According to DFT (PBEsol), 2-atom Sb nucleus on a Rh(111) substrate (energetically preferred 3D or upright adsorption geometry) has a minimum intra-cluster Sb-Sb bond length of 2.60 Å, a closest contact with a surface Rh atom of 2.58 Å, a net Bader charge of the cluster of 0.35 e, a cluster net spin magnetic moment from Hirshfeld analysis of 0.9 μ_B and an E_adh (vs. isolated cluster at its as-adsorbed geometry, positive if bound) of 2.77 eV.